{"formula": "Ra2Sn", "sg": "Fm-3m", "xc": "hybrid DFT (HSE06)", "theoretical least direct gap [eV]": 0.52, "theoretical band gap with spin-orbit coupling [eV]": 0.18, "theoretical least direct gap with spin-orbit coupling [eV]": 0.46}
{"formula": "Pb2Eu2O7", "sg": "Fd-3m", "xc": "hybrid DFT (HSE06)", "theoretical least direct gap [eV]": 2.23}
{"formula": "C13H9N7O8S2Zn", "sg": "C2/c", "xc": "r²SCAN+rVV10", "theoretical least direct gap [eV]": 2.42}
{"formula": "KBa4(BO3)3", "sg": "Ama2", "xc": "hybrid DFT (HSE06)", "theoretical least direct gap [eV]": 5.47, "theoretical band gap with spin-orbit coupling [eV]": 5.47}
{"formula": "Sr6Au2N3Cl", "sg": "P-3m1", "xc": "hybrid DFT (HSE06)", "theoretical least direct gap [eV]": 1.29, "theoretical band gap with spin-orbit coupling [eV]": 1.18, "theoretical least direct gap with spin-orbit coupling [eV]": 1.18}
{"formula": "NH4InBr4", "sg": "I41/a", "xc": "hybrid DFT (HSE06)", "theoretical least direct gap [eV]": 4.01, "theoretical band gap with spin-orbit coupling [eV]": 3.92}
{"formula": "CsKTl2I4", "sg": "P2/m", "xc": "hybrid DFT (HSE06)", "theoretical least direct gap [eV]": 3.67, "theoretical band gap with spin-orbit coupling [eV]": 3.27, "theoretical least direct gap with spin-orbit coupling [eV]": 3.30}
{"formula": "Sr2NBr", "sg": "R-3m", "xc": "hybrid DFT (HSE06)", "theoretical least direct gap [eV]": 2.94, "theoretical band gap with spin-orbit coupling [eV]": 2.86}